DFT results

[hybrid DFT (HSE06)] ScCo2 (space group P6_3/mmc): total magnetic moment per atom = 0.94 μB/atom
[HSE12] Co6CuAg (space group Pmm2): total magnetic moment per atom = 1.58 μB/atom
[hybrid DFT (HSE06)] LaRuSbO6 (space group P312): total magnetic moment per atom = 0.22 μB/atom
[DFT-LDA] Mn3FeAu8Zn4 (space group Pm-3m): total magnetic moment per atom = 0.90 μB/atom
[DFT (r2SCAN)] Ir2CoPt (space group R3m), (11-20) surface, film 4.0 angstroms in thickness: total magnetic moment per atom = 0.59 μB/atom
[DFT (r2SCAN)] BaMnAs2O8 (space group C2/m), (100) surface, film 4.0 angstroms in thickness (remark: not the ground state): total magnetic moment per atom = 0.08 μB/atom
[BEEF-vdW] VPd3 (space group Pm-3m), (111) surface, 11.1 Å film: total magnetic moment per atom = 0.34 μB/atom
[DFT (PBEsol)] TaCo2Ni, (100)-cut slab, around 9 Å in thickness: total magnetic moment per atom = 0.37 μB/atom